Q: What does DFT (r2SCAN) give for SrAl₂TiO₆ (space group No. 155) (under an applied pressure of 5 GPa)?
A: The hole mass (harmonic mean over directions) is 1.304 m_e.

Q: What does DFT (r2SCAN) give for Li₂SbNbO₆ (space group No. 148)?
A: The hole mass (harmonic mean over directions) is 2.221 m_e, the shear modulus (Hill average) is 108.5 GPa, the Young's modulus (Hill average) is 264.4 GPa, the elastic constant C11 is 288.1 GPa and the elastic constant C12 is 55.02 GPa.

Q: What does DFT (PBEsol) give for calcite calcium carbonate ((0001)-plane biaxial strain: -0.8%)?
A: The hole mass (harmonic mean over directions) is 2.419 m_e, the energy relative to the unstrained cell is 0.780 meV/atom and the mean in-plane stress, positive in tension is -1.118 GPa.

Q: What does PBE+D3(BJ) give for Sb₂Se₃ (diantimony triselenide) (space group No. 62) ((100)-plane biaxial strain: -1%)?
A: The hole mass (harmonic mean over directions) is 0.406 m_e, the energy relative to the unstrained cell is 1.423 meV/atom and the mean in-plane stress, positive in tension is -0.844 GPa.

Task: estimate the WC result for cubic lanthanum aluminium oxide (remark: doubtful).
Answer: hole mass (harmonic mean over directions) 0.900 m_e

Q: What does DFT (PBE) give for PbGeCSe (space group R3m) (at 2 GPa) (remark: doubtful: the gap is so narrow that the bands may be inverted)?
A: The hole mass (harmonic mean over directions) is 0.418 m_e.

Q: What does GFN1-xTB (tight binding) give for ordered Ge₀.₂₅Si₀.₇₅ (space group No. 8)?
A: The hole mass (harmonic mean over directions) is 0.257 m_e.

Q: What does DFT-LDA give for a sheet of Sc2Ge2Se5 (+1% biaxial strain in its plane) (remark: doubtful)?
A: The hole mass (harmonic mean over directions) is 0.403 m_e.

Task: estimate the DFT-LDA result for ScYAl₂O₆ (space group No. 121).
Answer: hole mass (harmonic mean over directions) 1.032 m_e

Task: estimate the DFT-LDA result for ordered ZnS₀.₆Se₀.₂Te₀.₂ (space group No. 44) (remark: doubtful).
Answer: hole mass (harmonic mean over directions) 0.470 m_e

Task: estimate the vdW-DF-C09 result for InNbC₂ (space group No. 186) ((11-20)-plane biaxial strain: -1.2%) (remark: doubtful: the gap is so narrow that the bands may be inverted).
Answer: hole mass (harmonic mean over directions) 0.729 m_e

Task: estimate the DFT (PBEsol) result for ordered In₀.₅Ga₀.₅N (space group No. 8).
Answer: hole mass (harmonic mean over directions) 0.176 m_e

Task: estimate the DFT (PBE) result for SrMn₂O₄ (space group No. 15) (uniaxial strain ∥ [100]: +1.5%) (remark: doubtful).
Answer: hole mass (harmonic mean over directions) 2.350 m_e

Q: What does PBEsol+D3(BJ) give for CsAlBrF₂ (space group No. 44) (remark: doubtful)?
A: The hole mass (harmonic mean over directions) is 6.022 m_e.

Q: What does r2SCAN+D3(BJ) give for a 2D sheet of Bi₂InSbTe₆ (remark: doubtful)?
A: The hole mass (harmonic mean over directions) is 0.356 m_e.

Q: What does DFT (PBEsol) give for CO₂ (carbon dioxide) (space group No. 46)?
A: The hole mass (harmonic mean over directions) is 2.857 m_e.

Q: What does DFT (PBEsol) give for a sheet of WMoS4 (+2% uniaxial strain in its plane, at right angles to a shortest lattice vector) (remark: doubtful)?
A: The hole mass (harmonic mean over directions) is 0.473 m_e.

Q: What does DFT (PBEsol) give for In2GeSiO7 (space group Cm) (remark: doubtful)?
A: The hole mass (harmonic mean over directions) is 2.295 m_e.

Q: What does DFT (r2SCAN) give for ordered Sr₀.₅Ca₀.₅Te (space group No. 123)?
A: The hole mass (harmonic mean over directions) is 0.365 m_e, the shear modulus (Hill average) is 24.07 GPa, the Young's modulus (Hill average) is 59.40 GPa, the elastic constant C11 is 67.56 GPa and the elastic constant C12 is 31.31 GPa.

Q: What does revPBE+D3 give for Mg3Cd4HgSe8 (space group Pm) (+1% biaxial strain in the (010) plane)?
A: The hole mass (harmonic mean over directions) is 0.333 m_e, the energy relative to the unstrained cell is 0.820 meV/atom and the mean in-plane stress, positive in tension is 0.498 GPa.

Task: estimate the DFT (PBE) result for Ba₂TiPbO₆ (space group No. 38).
Answer: hole mass (harmonic mean over directions) 1.265 m_e

Task: estimate the DFT (r2SCAN) result for ordered YIn₁.₅Al₀.₅N₃ (space group No. 8).
Answer: hole mass (harmonic mean over directions) 0.735 m_e

Q: What does DFT (r2SCAN) give for YGa₅N₆ (space group No. 164)?
A: The hole mass (harmonic mean over directions) is 0.975 m_e.

Task: estimate the DFT (PBEsol) result for YBi2O4Cl (space group P4/mmm) (+2.25% uniaxial strain along [001], other dimensions held).
Answer: hole mass (harmonic mean over directions) 0.894 m_e, energy relative to the unstrained cell 2.465 meV/atom and uniaxial stress, positive in tension 2.056 GPa

Task: estimate the DFT (PBEsol) result for cubic barium metatitanate (uniaxial strain ∥ [111]: +1%) (remark: doubtful).
Answer: hole mass (harmonic mean over directions) 1.132 m_e

Q: What does DFT (PBEsol) give for corundum-type diindium trioxide (space group No. 167) ((0001)-plane biaxial strain: -1.6%) (remark: doubtful)?
A: The hole mass (harmonic mean over directions) is 1.339 m_e.

Q: What does DFT (PBE) give for Ga₂B₃N₃As₂ (space group No. 8) (lattice fixed to that of Ga₂B₃N₃P₂)?
A: The hole mass (harmonic mean over directions) is 0.308 m_e.

Task: estimate the r2SCAN+D3(BJ)-ATM result for Cs2ZrBrI5 (space group I4mm) (remark: doubtful).
Answer: hole mass (harmonic mean over directions) 0.803 m_e

Task: estimate the DFT (PBEsol) result for ordered Hf₀.₅Zr₀.₂₅Ti₀.₂₅O₂ (space group No. 8) (uniaxial strain ∥ [001]: +3%).
Answer: hole mass (harmonic mean over directions) 2.574 m_e, energy relative to the unstrained cell 9.015 meV/atom and uniaxial stress, positive in tension 7.419 GPa

Q: What does rSCAN give for Sc₂O₂S (scandium oxysulphide) (space group No. 194) (uniaxial strain ∥ [1-100]: +1.5%)?
A: The hole mass (harmonic mean over directions) is 0.827 m_e.

Task: estimate the DFT (PBEsol) result for CsLuTi₂O₆ (space group No. 38) (under an applied pressure of 3 GPa).
Answer: hole mass (harmonic mean over directions) 1.392 m_e

Q: What does WC give for Zn2SSe (space group P-4m2)?
A: The hole mass (harmonic mean over directions) is 0.274 m_e.